LDA predicts that Al2CuLiS4 in I-4 has a lowest optical phonon at the zone centre (negative if imaginary) of 99.80 cm⁻¹, a mean electronic relative permittivity of 5.685, a long-wavelength refractive index (mean over directions) of 2.384 and a birefringence (extraordinary less ordinary index) of -0.026. rev-vdW-DF2 gives Al3PdZr2 in R-3m a lowest optical phonon at the zone centre (negative if imaginary) of 110.8 cm⁻¹. r2SCAN gives InNb2 in I4/mmm a lowest optical phonon at the zone centre (negative if imaginary) of 154.0 cm⁻¹. PBEsol predicts that MnRu in R-3m (remark: not the ground state; doubtful) has a lowest optical phonon at the zone centre (negative if imaginary) of -59.42 cm⁻¹. optB88-vdW predicts that strontium acetylide (SrC2) in P42/mnm has a lowest optical phonon at the zone centre (negative if imaginary) of -82.49 cm⁻¹. PBEsol predicts that hexagonal delafossite CuO2Y (strained +3.6% in shear between [11-20] and [1-100]) has a lowest optical phonon at the zone centre (negative if imaginary) of 37.32 cm⁻¹, a mean electronic relative permittivity of 5.069 and a long-wavelength refractive index (mean over directions) of 2.252. PET-OMat-S (machine-learned potential) gives O3S3Sc4 in C2 a lowest optical phonon at the zone centre (negative if imaginary) of 18.15 cm⁻¹. SOGGA gives Al2Hg in Fm-3m (at the lattice parameters of AuAl2) a lowest optical phonon at the zone centre (negative if imaginary) of 254.5 cm⁻¹. r2SCAN gives GaIn3N5Sc in R3m ((0001)-plane biaxial strain: -2.25%) a lowest optical phonon at the zone centre (negative if imaginary) of 48.19 cm⁻¹. HSE06 gives Ba2AgCu in R3m (-2% biaxial strain in the (11-20) plane) a lowest optical phonon at the zone centre (negative if imaginary) of 46.15 cm⁻¹. PBEsol gives Mg2NbO6Ti in R3 a lowest optical phonon at the zone centre (negative if imaginary) of 202.2 cm⁻¹. MACE-MPA-0 (machine-learned potential) predicts that Cu2In2SbSn in P-4m2 has a lowest optical phonon at the zone centre (negative if imaginary) of 49.41 cm⁻¹.